Simulation summary

crystal & symmetry & theory & remark & formation enthalpy [eV atom⁻¹] & measured \\
\hline
MoCoRh5Ga & Pmmm & r²SCAN & doubtful: the reference from which the result counts may be unsound & -0.24 & - \\
Ti$_3$VO$_6$ & #146 & GGA-PBEsol & - & -2.86 & - \\
CrB2 & R-3m & RPA@r²SCAN & - & -0.36 & CrB2 (P6/mmm): formation enthalpy = -125.4 kJ/mol (298 K) \\
V$_2$RuNiSn$_2$ & #122 & MACE-MPA-0 (machine-learned potential) & - & -0.07 & - \\
Rb$_3$AuBr$_2$ & #71 & BLYP & doubtful: it includes the strain energy of another functional's geometry & -1.47 & - \\
Pb$_4$SnTe$_5$ & #166 & SOGGA & - & -0.34 & - \\
Pt$_2$Ni$_4$Al$_3$Ge$_3$ & #139 & GGA-PBEsol & - & -0.44 & - \\
Ta$_2$PtPd & #38 & BEEF-vdW & - & -0.32 & - \\